First-principles data

VCuO$_{3}$ (C2/c, No. 15)
functional: r2SCAN
ion-clamped dielectric constant: 11.07